Computed values

Formula  Symmetry  System  Theory  Remark  Result
W3VS4Se4  P3m1  neutral W vacancy defect (Va(W)) (next to 6 Se), 36-atom cell  r2SCAN+D3(BJ)  -  density of states within about 0.4 eV of the Fermi level 0.303 states/eV per atom; spin polarisation near the Fermi level -11.58 %; net spin moment of the cell 3.009 μB; largest spin moment on one atom 0.983 μB
Zr5Te4  I4/m  Na substituting for Zr (12-fold site), 1 in 15  PET-OMat-S (machine-learned potential)  -  substitution energy 1.80 eV
CoNiInSb  P21  (100) surface, 19.4 Å film  r2SCAN-L  -  density of states within about 0.2 eV of the Fermi level 0.648 states/eV per atom
titanium(III) nitride  -  -  PBEsol+DMFT  -  largest lasting moment of a d shell in the paramagnet 0.082 μB; largest instantaneous moment of a d shell 1.427 μB
MnNi2Al3  P4/mmm  (110) surface, 5.9 Å film  PBEsol  -  mean distance to the nearest neighbour 2.444 Å; distance between the film's outermost nuclei 4.317 Å; shortest distance between two atoms 2.377 Å
GaAl2PAs2 (0 0 1) surface  Immm  22.7 Å film  r2SCAN  -  density of states within about 0.2 eV of the Fermi level 0.339 states/eV per atom
orthorhombic silicon(IV) sulfide  -  W on the Si site (W(Si)), 1 in 16  MS-B86bl  doubtful: it includes the strain energy of another functional's geometry  substitution energy 3.04 eV
hafnium dodecaboride  Fm-3m  -  LDA  -  density of states within about 0.4 eV of the Fermi level 0.100 states/eV per atom
Zr3Ir  Pm-3n  -  PET-OMat-S (machine-learned potential)  -  highest zone-centre vibration of the computed cell 249.9 cm⁻¹
Ba4GeTeI2  P2/m  neutral Ba vacancy defect (Vac(Ba)) (next to 2 Ge, 3 I and 1 Te), 32-atom cell  vdW-DF-cx  -  net spin moment of the cell 2 μB; largest spin moment on one atom 0.229 μB
WVS3Te  P3m1  neutral antisite S on the Te sublattice (S(Te)) (next to 3 W), 36-atom cell, from the pure elements  SCAN+rVV10  doubtful: it includes the strain energy of another functional's geometry  formation energy -1.53 eV
Sc3VRu4  P4/mmm  La on the Sc site (La(Sc)) (14-fold site), 1 in 12  PBEsol  doubtful  substitution energy 1.78 eV
NbCoAs  Pnma  neutral Co vacancy defect (Vac(Co)), 24-atom cell  r2SCAN  -  density of states within about 0.4 eV of the Fermi level 0.661 states/eV per atom
Ti8Ir2Ga  C2/m  -  r2SCAN  -  lattice constant a 13.10 Å; lattice constant b 4.439 Å; lattice constant c 6.911 Å; density 7.985 g/cm³; mean distance to the nearest neighbour 2.647 Å; β of the conventional cell 119.9 °
Ba3AlSn2O9  P-3m1  neutral Ba vacancy (site 1 of 2), 30-atom cell  HSE06  -  density of states within about 0.4 eV of the Fermi level 0.549 states/eV per atom
Y2PtSi3  P6/mmm  -  AM05  -  density of states within about 0.4 eV of the Fermi level 0.336 states/eV per atom